Q: What does r2SCAN+U give for rhombohedral YbU(BO3)2 [R-3]?
A: The Yb 5d PDOS per atom integrated over occupied states is 0.9, the normalized first moment of the occupied Yb 5d projected density of states about EF is -6.29 eV, the Yb 4f PDOS per atom integrated over occupied states is 13.5, the normalized first moment of the occupied Yb 4f projected density of states about EF is -1.10 eV, the U 6d PDOS per atom integrated over occupied states is 1.2 and the normalized first moment of the occupied U 6d projected density of states about EF is -6.58 eV.

Q: What does DFT-r2SCAN give for Sr2MgAl [P4/mmm]?
A: The Al 3p PDOS per atom integrated over occupied states is 2.9 and the normalized first moment of the occupied Al 3p projected density of states about EF is -1.04 eV.

Q: What does DFT-r2SCAN give for hexagonal Eu2Ni12P7 [P-6]?
A: The Eu 5d PDOS per atom integrated over occupied states is 2.4, the Eu 4f PDOS per atom integrated over occupied states is 6.7, the normalized first moment of the occupied Eu 4f projected density of states about EF is -0.39 eV, the Ni 3d PDOS per atom integrated over occupied states is 8.8, the normalized first moment of the occupied Ni 3d projected density of states about EF is -2.38 eV and the P 3p PDOS per atom integrated over occupied states is 3.8.

Q: What does DFT-r2SCAN give for triclinic Na2PbP2O7 [P-1]?
A: The O 2p PDOS per atom integrated over occupied states is 5.0 and the VBM-referenced center of mass of the occupied O 2p partial DOS is -2.77 eV.

Q: What does DFT-r2SCAN give for tetragonal La2MgPd4Sb3 [P-4m2]?
A: The La 5d PDOS per atom integrated over occupied states is 2.2, the normalized first moment of the occupied La 5d projected density of states about EF is -2.30 eV, the La 4f PDOS per atom integrated over occupied states is 0.2, the normalized first moment of the occupied La 4f projected density of states about EF is -1.81 eV, the Pd 4d PDOS per atom integrated over occupied states is 9.4 and the normalized first moment of the occupied Pd 4d projected density of states about EF is -3.37 eV.

Q: What does DFT-r2SCAN give for orthorhombic Cr2CoRu [Pmmm]?
A: The Cr 3d PDOS per atom integrated over occupied states is 5.0, the normalized first moment of the occupied Cr 3d projected density of states about EF is -2.41 eV, the Co 3d PDOS per atom integrated over occupied states is 7.6, the normalized first moment of the occupied Co 3d projected density of states about EF is -2.80 eV, the Ru 4d PDOS per atom integrated over occupied states is 7.4 and the normalized first moment of the occupied Ru 4d projected density of states about EF is -3.15 eV.

Task: estimate the DFT-r2SCAN result for monoclinic CaEu2Al2Ge4 [C2/m].
Answer: Eu 5d PDOS per atom integrated over occupied states 1.8, normalized first moment of the occupied Eu 5d projected density of states about EF -3.30 eV, Eu 4f PDOS per atom integrated over occupied states 6.9, normalized first moment of the occupied Eu 4f projected density of states about EF -0.31 eV, Al 3p PDOS per atom integrated over occupied states 1.9 and normalized first moment of the occupied Al 3p projected density of states about EF -4.42 eV

Task: estimate the r2SCAN+rVV10 result for hexagonal Ho6RhBi2 [P-62m].
Answer: Bi 6p PDOS per atom integrated over occupied states 3.7 and normalized first moment of the occupied Bi 6p projected density of states about EF -3.11 eV

Task: estimate the DFT-r2SCAN result for HfZrAgAu [P4mm].
Answer: Au 5d PDOS per atom integrated over occupied states 9.5 and normalized first moment of the occupied Au 5d projected density of states about EF -5.28 eV

Q: What does DFT-r2SCAN give for PtCu2Au [Cmmm]?
A: The Pt 5d PDOS per atom integrated over occupied states is 9.2, the normalized first moment of the occupied Pt 5d projected density of states about EF is -2.89 eV, the Cu 3d PDOS per atom integrated over occupied states is 9.8, the normalized first moment of the occupied Cu 3d projected density of states about EF is -2.36 eV, the Au 5d PDOS per atom integrated over occupied states is 9.7 and the normalized first moment of the occupied Au 5d projected density of states about EF is -4.76 eV.

Task: estimate the DFT-r2SCAN result for tetragonal Ti3NiRu2 [P4/mmm].
Answer: Ti 3d PDOS per atom integrated over occupied states 2.8, normalized first moment of the occupied Ti 3d projected density of states about EF -2.55 eV, Ni 3d PDOS per atom integrated over occupied states 8.7, normalized first moment of the occupied Ni 3d projected density of states about EF -2.71 eV, Ru 4d PDOS per atom integrated over occupied states 7.4 and normalized first moment of the occupied Ru 4d projected density of states about EF -3.08 eV

Q: What does r2SCAN+rVV10 give for triclinic C13H13ClN4O6 [P-1]?
A: The N 2p PDOS per atom integrated over occupied states is 3.2, the VBM-referenced center of mass of the occupied N 2p partial DOS is -5.14 eV, the Cl 3p PDOS per atom integrated over occupied states is 1.4 and the VBM-referenced center of mass of the occupied Cl 3p partial DOS is -7.82 eV.